crystal, space group, case, functional, remark, result
N_O accompanied by added F near the interface of an a-SiO2 layer on a-InGaZnO4 (model #2), -, 1.5 Å into the a-InGaZnO4 from interface 1, hybrid DFT (HSE06), one site in one model, "net spin magnetic moment in charge state -1 1 Bohr magnetons; Hirshfeld spin on the main spin-bearing atom, N, q = -1 0.82 Bohr magnetons"
amorphous ternary oxide containing gallium and zinc in a mole ratio of 1 to 2, -, "O atom (bonded to 2 Ga and 1 Zn; 2.72 Å from the defect) at an O vacancy with one H 2.1 Å away (charge +1; as H on metal; the missing O was bonded to 3 Ga; the metals nearest to the vacant site are Ga at 1.9 Å, Ga at 2.2 Å, Ga at 2.4 Å, Zn at 2.6 Å and Zn at 2.7 Å)", LAK on r2SCAN geometries, "such values missed their lab check; a learned potential made the glass; the sign means little, as η is near 1", ¹⁷O quadrupolar coupling constant C_Q 5.06 MHz
individual Sb atom on the (111) surface of Ni, -, -, transition-state theory on RPBE, "the same calculation in r2SCAN+rVV10 missed its lab check on barriers; only a scale, as the barrier is under 3 kT", adatom hop rate per path along the easy diffusion direction at 25 °C 9.5e+10 s⁻¹; adatom hop rate per path along the easy diffusion direction at 100 °C 1.7e+11 s⁻¹; adatom hop rate per path along the easy diffusion direction at 250 °C 3.2e+11 s⁻¹; adatom hop rate per path along the easy diffusion direction at 400 °C 4.5e+11 s⁻¹
"hydroxylated monoclinic HfO2(-111), with 2.3 terminal OH and 2.3 bridging OH per nm²", -, "band of the Si-O stretch of O bonded to three Hf and Si (mixed with the Hf-O stretch of O bonded to Hf and Si; one mode per cell) at the reacting site after the step O-H* + Si(nPr)Cl3 → O-Si(nPr)Cl2* + HCl, 1.3 nm² cell", DFT (PBEsol), the product may have lower forms, mean bond distance of the stretching bonds 1.798 Å
uncovered amorphous InGaZnO4, -, "band of the antisymmetric deformation of CH3 bonded to Al (4 modes per cell) at the reacting site before the step AlMe2* → AlMe* + Me* (earlier: AlMe3 monomer dissociates at its bond to Me), computational cell 1.2 nm² in area", r2SCAN+rVV10, "such values missed their lab check in r2SCAN+rVV10; one small patch, and a learned potential made the glass", lowest harmonic frequency in the band 1433 cm⁻¹; harmonic wavenumber of the highest mode in the band 1445 cm⁻¹
the reaction NiCp(NO)* → Ni(cyclo[CCHCHCHCH])(NO)* + H* on Ni/Si-terminated NiSi(010) (axes b < a < c), -, -, rev-vdW-DF2, "this method puts whole depositions too far uphill; an adsorbate's ring lies on the surface, and has nearly left its metal", ΔrE for separately adsorbed species -0.12 eV
layered hexagonal (held flat) AlN with Mg on 37.5% of the cation sites and Mo on 12.5% of the cation sites, -, "stress-free, one quasi-random Al24Mg18Mo6N48 cell", DFT (PBEsol), "not checked against measurements; an electronic state is unsure; a structure has almost no gap, so the k-mesh may be too coarse; a structure wasn't relaxed in its final electronic state; sensitive to the k-mesh or electronic state", energy referenced to the wurtzite polymorph -6.0 meV per formula unit
wurtzite GaN, -, "W interstitial, charge +2, spin 1, about Cs symmetry, nucleus: Ga with 4 N at 1.91 to 2.00 Å, 2.86 Å from the atom with the most spin", hybrid DFT (HSE06), "the sign means little, as η is near 1", CQ(⁶⁹Ga) -23.4 MHz; EFG asymmetry (Vxx − Vyy)/Vzz 0.90
"heavily thallium-doped 3C-SiC (F-43m, doping concentration 1.5×10²¹ cm⁻³, 3.12% Si-site substitution)", -, "periodic dopants in the neutral charge state, lattice vectors of the r2SCAN-relaxed undoped host, spin-orbit effects omitted", DFT (r2SCAN), not checked against measurements; its carriers are neither clearly free nor bound, "energy shift of the bottom of the conduction band on doping, with the cores of the host atoms lined up 0.162 eV; conduction-band-edge spectral weight after doping 93 %; Tl contribution to the conduction band minimum 3.2 %; Ec(minority spin) − Ec(majority spin) 0.010 eV"
amorphous In-Ga-Zn oxide (In:Ga:Zn = 2:1:2), -, "Zn atom (neighbours O at 1.90, 1.94 and 2.06 Å; H at 1.60 Å; nearest metal Ga at 2.93 Å; 1.6 Å from the defect) at interstitial H (charge -1; as H on metal; nearest metals Zn at 1.6 Å, Ga at 1.8 Å, In at 2.8 Å, In at 3.1 Å and In at 3.3 Å)", r2SCAN ΔSCF, "not checked against measurements; a learned potential made the glass; usually not the lowest form at this charge; without the cell's charged background, about 0.2 eV higher per unit of positive charge", zinc 2p core-level binding energy minus its mean value in the film without defects -0.13 eV
hexagonal VN, "P-6m2, No. 187", "vacancy-mediated migration of Zr, substitutional on the V site, paired with a V vacancy, chemical potentials limited by the elemental phases or spontaneous vacancy formation, competing compounds neglected", optB86b-vdW on r2SCAN geometries, the same calculation in r2SCAN missed its lab check; a structure wasn't relaxed in its final electronic state; diffusion in real samples may be far faster, Q with thermal equilibrium vacancies (V-rich limit) 6.61 eV; Q with thermal equilibrium vacancies (N-rich limit) 3.87 eV
SiHOC(CF3)(CHC(CF3)(O))* → SiOC(CF3)(CHC(CF3)(O))* + H* on Rh(100), -, -, harmonic transition-state theory on r2SCAN+rVV10//rev-vdW-DF2, the same calculation in rev-vdW-DF2 missed its lab check on barriers; further bonds break past the saddle, "log10 k_fwd (s⁻¹) at 200 °C 6.8; log10 k_fwd (s⁻¹) at 300 °C 7.9; log10 k_fwd (s⁻¹) at 400 °C 8.7; log10 of the site-normalized backward rate constant in s⁻¹ at unit coverages, 300 °C 5.1"